* YAl3N4 in Pm-3m: WC harmonic average of the effective mass of holes over crystal directions 0.398 m0
* Ba2BiO6Ta in Pmm2, on the lattice of Pb2BiTaO6: r2SCAN+rVV10 (remark: doubtful) harmonic average of the effective mass of holes over crystal directions 1.109 m0
* MgSe2Zn in Cm: rev-vdW-DF2+U harmonic average of the effective mass of holes over crystal directions 0.392 m0
* PbSe2O5 (lead diselenite) in P21/c, -1% uniaxial strain along [010]: DFT-r2SCAN harmonic average of the effective mass of holes over crystal directions 1.530 m0, E_strained − E_unstrained 0.487 meV/atom, uniaxial stress (tension positive) -0.741 GPa
* BaCaO6Sn2 in P4mm: vdW-DF-cx (remark: doubtful) harmonic average of the effective mass of holes over crystal directions 1.596 m0
* Bi2Se3 (bismuth selenide) in Pnma, at 1.5 GPa: DFT-PBEsol (remark: doubtful) harmonic average of the effective mass of holes over crystal directions 0.331 m0 [lab value: Bi2Se3 (R-3m) at ambient pressure: hole mass 0.12 m_e]
* InGaSSe, sheet: DFT-PBEsol harmonic average of the effective mass of holes over crystal directions 0.275 m0
* Ge3SiO8 in P2/m: LAK harmonic average of the effective mass of holes over crystal directions 1.314 m0
* N2OSiZr in Cc: optB88-vdW (remark: doubtful) harmonic average of the effective mass of holes over crystal directions 1.832 m0
* ReS4Tl in I41/amd: DFT-PBE harmonic average of the effective mass of holes over crystal directions 0.796 m0
* SrLaGaO4 (strontium lanthanum gallate) in I4mm, +1.5% biaxial strain in the (110) plane: vdW-DF-cx (remark: doubtful) harmonic average of the effective mass of holes over crystal directions 1.484 m0
* LuO3Y in R-3c: vdW-DF2 harmonic average of the effective mass of holes over crystal directions 0.840 m0